Task: estimate the r2SCAN on r2SCAN+rVV10 geometries result for Br-substituted 2H-WS₂ (P63/mmc, 1.56% of S replaced, N_Br = 5.7×10²⁰ cm⁻³) (bulk layered structure, periodically repeated neutral impurities, r2SCAN+rVV10 lattice of the pure host, spin-orbit coupling not included) (remark: not checked against measurements).
Answer: projection of the CBM state onto Br 2.9 % and spin splitting at the bottom of the conduction band (E_minority − E_majority) 0.011 eV

Q: What does LAK on r2SCAN+rVV10 geometries give for Br-substituted 2H-WS₂ (P63/mmc, 2.08% of S replaced, N_Br = 7.7×10²⁰ cm⁻³) (bulk layered structure, periodically repeated neutral impurities, r2SCAN+rVV10 lattice of the pure host, spin-orbit coupling not included) (remark: not checked against measurements; its carriers are neither clearly free nor bound)?
A: The projection of the CBM state onto Br is 1.8 % and the spin splitting at the bottom of the conduction band (E_minority − E_majority) is 0.047 eV.